1. tetragonal LaCr₂P₂ (I4/mmm): DFT (r2SCAN) nearest neighbours (Cr–P) 2.40 Å, nearest neighbours (La–P) 3.18 Å
2. SrCaIn4O8 (R3m): DFT (r2SCAN) nearest neighbours (In–O) 2.12 Å, nearest neighbours (Ca–O) 2.27 Å, nearest neighbours (Sr–O) 2.29 Å
3. monoclinic C₆H₈Mn₃O₁₀P₂ (P2₁/c): r2SCAN+rVV10 nearest neighbours (H–C) 1.09 Å, nearest neighbours (C–O) 1.25 Å, nearest neighbours (P–O) 1.53 Å, nearest neighbours (Mn–O) 2.01 Å
4. tetragonal KPrTiO₄ (P4/nmm): DFT (r2SCAN) nearest neighbours (Ti–O) 1.74 Å, nearest neighbours (Pr–O) 2.35 Å, nearest neighbours (K–O) 2.71 Å